{"formula": "TaMnB", "sg": "P-62m", "xc": "r2SCAN meta-GGA", "calculated density [g/cm3]": 12.49, "formation energy ΔEcp relative to the most competing phases [meV per atom]": 19, "cohesive energy of the solid [eV per atom]": 6.36, "D(EF) [per eV per atom]": 0.35}